## Li4BeP2 in P-4m2
LAK results
E_f: -0.53 eV atom⁻¹

## Pb2MnI6 in R-3m
r2SCAN+rVV10 results
E_f: -0.73 eV atom⁻¹

## RbFeTe2 in I-4m2
HSE results
E_f: -0.59 eV atom⁻¹

## Ca2CoMnO6 in P21/c
r2SCAN+U results
E_f: -2.20 eV atom⁻¹

## Ba2CaB6O12 in R-3
r²SCAN results
E_f: -2.92 eV atom⁻¹

## SrFe2O4 in Cmc21
r²SCAN results
E_f: -2.16 eV atom⁻¹

## Ti6AlGeH2 in Fm-3m
r²SCAN results
E_f: -0.45 eV atom⁻¹

## (SF2)(SOF2) in P1
r2SCAN+D4 results
E_f: -1.40 eV atom⁻¹

## Li3GaP2 in I-42d, ISPIN = 1
GGA-PBE results
E_f: -0.66 eV atom⁻¹

## Cs3PdIn2As3 in P-62m
r2SCAN+rVV10 results
E_f: -0.51 eV atom⁻¹

## Tl2YMgOF5 in I4mm, ISPIN = 1
r²SCAN results
E_f: -3.10 eV atom⁻¹

## Ta5Ga3C in P63/mcm
r²SCAN results
E_f: -0.47 eV atom⁻¹

## KCoMnF7 in C2/c
r2SCAN+U results
E_f: -2.62 eV atom⁻¹

## Cs2NiSnCl6 in R-3m
r2SCAN+rVV10 results
E_f: -1.67 eV atom⁻¹

## Ba2Ir4B in Imm2, ISPIN = 1
r²SCAN results
E_f: -0.31 eV atom⁻¹

## LiYB4 in Cmmm
r²SCAN results
E_f: -0.45 eV atom⁻¹